Calculated properties

r²SCAN predicts that VPd14Ag (P4/mmm, tetragonal) has a shortest V–Pd bond length of 2.71 Å, a minimum Pd–Pd interatomic distance of 2.72 Å and a shortest Pd–Ag bond length of 2.77 Å.